- amorphous In-Ga-Zn-O (In:Ga:Zn = 5:1:3), mean spectrum of 32 random O atoms, defect-free, 1 eV broadening, energy scale calibrated to ZnO's measured peak: r2SCAN with a full core hole (remark: not checked against measurements; a learned potential made the glass) O K-edge XAS peak cross-section (1st of 2 peaks) 0.91 Mb, σ_abs at O K-edge peak 2 of 2 0.74 Mb
- bare TiN(100), reaction pyrrole → NC4H4* + H* (by N-H scission, with the H going to the surface's N), 1.16 nm² cell: RPBE//r2SCAN+rVV10 (remark: not checked against measurements) ΔE_r for forming the adsorbed products from the non-interacting reactants 0.76 eV
- Sc-Ni-Ga compound ScNiGa2 in #63, r2SCAN structure, axes a < c < b: PBEsol + Boltzmann transport with a constant mean free path (remark: the same calculation in r2SCAN missed its lab check) apparent carrier concentration from the magnitude of the mean Hall coefficient at 295 K 1.80 ×10²² cm⁻³, Hall mobility at 295 K normalized to a 1 nm mean free path 2.22 cm²/(V s)
- amorphous In-Ga-Zn oxide (In:Ga:Zn = 10:1:1), In atom (with a share of the trapped electrons; neighbours O at 2.19, 2.23, 2.27, 2.34 and 2.53 Å; nearest metal In at 2.77 Å; 3.47 Å from the defect) at interstitial H (charge -1; as a hydroxyl; nearest metals In at 2.5 Å, In at 2.6 Å, In at 2.8 Å, In at 2.8 Å and Zn at 3.4 Å): r²SCAN (remark: a learned potential made the glass; it may ionize in a larger cell; metals trap two of the electrons, and in HSE06 such forms are almost never as stable as charge +1) excess s-electron population in the atomic sphere over that of the same atom in the absence of the defect 0.14
- hafnon (HfSiO4), substitutional S on the O site: G₀W₀@r2SCAN + r2SCAN relaxation energies (remark: an unsure finite-size correction; the host's gap may be too narrow; not converged with the cell's size; not checked against measurements) (+4/+2) CTL above the VBM 1.41 eV
- w-AlN:Sc with Sc at 50% of cation sites, (0001) film at -3% biaxial strain, one quasi-random Al24Sc24N48 cell, lowest unconstrained path found for polarization reversal in 48 formula units: HSE06 on r2SCAN+rVV10 geometries (remark: not checked against measurements) ferroelectric switching barrier 59.9 meV per formula unit
- B1 MgO, interstitial Mn atom: DD-RSH-CAM (remark: a lower state may be missing; the guest may have taken a host atom's site; this method missed its lab check) max. stable charge state q 4 e
- bare Ru(0001), reaction Hf(NO3)4 → HfN4O12* (with its ring open) at a full inhibitor layer of aniline (bound by aniline → C6H6N* + ½ H2; 1.9 per nm²), less one molecule per cell,, 1.57 nm² cell: r2SCAN+rVV10 (remark: not checked against measurements; from a constrained structure, not a true saddle) energy of the transition state with respect to the separated reactants -4.06 eV
- the gas-phase protolysis Ir(acac)(CO)2 + N2H4 → Ir(NH2NH)(CO)2 + Hacac, Hacac: acetylacetone (enol), acac: acetylacetonate: ωB97M-V//ωB97X-D3(BJ) Eckart tunneling correction factor for the highest transition state at 100 °C 1, Eckart tunneling correction factor for the highest transition state at 200 °C 1, Eckart tunneling correction factor for the highest transition state at 300 °C 1, Eckart tunneling correction factor for the highest transition state at 400 °C 1
- Cl(ads) on CoSi(100) with mixed Co–Si termination and 15.4 Si(ads) per nm² already present, 1.17 nm² cell: RPBE//rev-vdW-DF2 (remark: the same calculation in rev-vdW-DF2 missed its lab check on clean surfaces; the surface itself rearranges; the layer rearranges into a higher form than its reference, and a lower one may exist) adsorption energy (negative values indicate binding) -3.34 eV, adsorption energy penalty vs. the clean surface (positive = weaker binding) -0.33 eV
- gas-phase ion-pair formation e⁻ + SiI(NMe2)2 → SiI(NMe2)⁺ + NMe2⁻ + e⁻: B2GP-PLYP-D3(BJ)//ωB97X-D3(BJ) (remark: not checked against measurements) thermochemical threshold at 0 K 9.70 eV
- methylated amorphous SiO2 as a model for SiOCH, with 2.8 Si–CH3 nm⁻² and 1.4 OH nm⁻², reaction O-[C3H9Si]* + Ru(EtCp)2 → O-Ru(EtCp)* + [C3H9Si]EtCp (Ru(EtCp)2 = bis(ethylcyclopentadienyl)ruthenium) at a full inhibitor layer of (diethylamino)trimethylsilane (bound by SiMe3(NEt2) + H* → SiC3H9* + C4H11N; 0.7 per nm²), 1.45 nm² cell: HSE06-D3(BJ)//r2SCAN+rVV10 (remark: not checked against measurements; from a constrained structure, not a true saddle; one patch of a glass that a learned potential made; the slab may have a lower form) energy of the transition state with respect to the separated reactants 3.84 eV, reaction barrier from the adsorbed state 4.75 eV